| formula | symmetry | method | V/N [Å^3/atom] |
|---|---|---|---|
| Tl2LiMnH6 | P-3m1 | MACE-MPA-0 (machine-learned potential) | 13.1 |